Computed values

1. metal–ligand bond cleavage on Ir(211) (Ir(cyclo[C(CH₂)CHCHCHCH])(chd)* → Ir(chd)* + cyclo[C(CH₂)CHCHCHCH]*), chd: 1,3-cyclohexadiene: rev-vdW-DF2 (remark: an earlier saddle may be higher) Ir-C bond length in the transition state (breaking bond) 2.96 angstrom, imaginary frequency of the transition state (magnitude, rigid slab) 84 cm⁻¹, net Bader charge of the adsorbate at the transition state -0.33 e, ZPE difference between transition state and initial state -0.02 eV